LAK on r²SCAN geometries run on amorphous InGaZnO4 (cooled at 3 K/ps), H atom (of a hydroxyl; nearest O at 1.018 and 1.67 Å; its O has Ga at 1.93 Å (which has 4 O), In at 2.25 Å (5 O), Zn at 2.27 Å (4 O)) at interstitial H (charge -1; as a hydroxyl; nearest metals Zn at 2.4 Å, Ga at 2.5 Å, In at 2.6 Å, In at 2.7 Å and Zn at 3.0 Å) (remark: such values missed their lab check, which had only other elements; a learned potential made the glass; it may ionize in a larger cell; metals trap two of the electrons, and in HSE06 such forms are almost never as stable as charge +1; includes a lasting rearrangement of the glass) finished: quadrupolar coupling C_Q(²H) = 0.157 MHz, ηQ = 0.06